Simulation summary

When the reaction N-SiH3* + N2H4 → N-SiH2(NHNH2)* + H2 (co-reactant's ligand exchange; following N-H* + SiH3(NiPr2) → N-SiH3* + HNiPr2; the grafted Si is bonded to one NH of the surface) on β-Si3N4(0001) with 6.0 NH2 and 6.0 NH per nm² (1.50 nm² cell) is calculated with r2SCAN+rVV10 (remark: the saddle covers only a later part of the step), the transition-state ν_imag (lower bound) is 382 cm^-1.
When the reaction O-Ti(OiPr)3* + H2O → O-Ti(OH)(OiPr)2* + iPrOH (co-reactant's ligand exchange; following O-H* + Ti(OiPr)4 → O-Ti(OiPr)3* + iPrOH; the grafted Ti is bonded to two O and one OH of the surface) on hydroxylated monoclinic ZrO2(001) surface bearing 7.5 bridging OH per nm² (1.07 nm² cell) is calculated with r2SCAN+rVV10 (remark: so low a frequency is only rough), the transition-state ν_imag (lower bound) is 117 cm^-1.
When the reaction O-TaCl4* + H2O → O-TaCl3(OH)* + HCl (co-reactant's ligand exchange; following O-H* + TaCl5 → O-TaCl4* + HCl; the grafted Ta is bonded to one O and two OH of the surface) on hydroxylated α-Al2O3(0001), with 15.3 bridging OH per nm² (1.37 nm² cell) is calculated with r2SCAN+rVV10 (remark: so low a frequency is only rough), the transition-state ν_imag (lower bound) is 108 cm^-1.
We ran r2SCAN+rVV10 on the reaction O-AlEt2* + H2O2 → O-AlEt(OOH)* + C2H6 (co-reactant's ligand exchange; following O-H* + AlEt3 → O-AlEt2* + C2H6; the grafted Al is bonded to one O and one OH of the surface) on α-cristobalite SiO2(101) surface with 4.9 single silanol groups/nm² (1.63 nm² cell) and found that its transition-state ν_imag (lower bound) is 1152 cm^-1.
We ran r2SCAN+rVV10 on the etch step SOCl2(g) → Cl (on 1 Ga) + SOCl (on 1 As) (SOCl2 breaking its S-Cl bond) on bare GaAs(110) (1.35 nm² cell) (remark: so low a frequency is only rough) and found that its transition-state imaginary frequency ν‡ (lower limit) is 38 cm^-1.
When the etch step *Al + *OH + HCl(g) → *Al-Cl + H2O(g) (HCl turning OH into H2O) on AlN(0001) (top-layer Al sites: 75% Al-OH, 25% Al-H2O) (1.00 nm² cell) is calculated with r2SCAN+rVV10 (remark: other bonds change too; the polar slab has an unscreened field; the saddle covers only a later part of the step; the saddle may be that of another motion; the surface is metastable, as it has a lower form; so low a frequency is only rough), the transition-state imaginary frequency ν‡ (lower limit) is 87 cm^-1.
We ran r2SCAN+rVV10 on the reaction Si2H6(g) → SiH3* + SiH3* (dissociative adsorption; SiH3 goes to the In atom and SiH3 to the P atom) at two top atoms that face each other across a trough (bare In and bare P) on adsorbate-free InP(110) (1.47 nm² cell) (remark: so low a frequency is only rough) and found that its transition-state ν_imag (lower bound) is 143 cm^-1.
We ran r2SCAN+rVV10 on the etch step (*Ge)2(*GeH)Ge(OH) + HF(g) → (*Ge)2GeF(OH) + *GeH2 (HF breaking the Ge-Ge dimer bond) on germanium (100) surface in the 2×1 reconstruction with one hydrogen atom at each end of every dimer (1.28 nm² cell) (remark: so low a frequency is only rough) and found that its transition-state imaginary frequency ν‡ (lower limit) is 142 cm^-1.
When the reaction Si-H* + Si(OEt)4 → Si-OEt* + SiH(OEt)3 (ligand's swap with surface hydrogen) on H-saturated Si(100)-2×1 (two H per dimer, one on each Si) (1.18 nm² cell) is calculated with r2SCAN+rVV10 (remark: so low a frequency is only rough), the transition-state ν_imag (lower bound) is 30 cm^-1.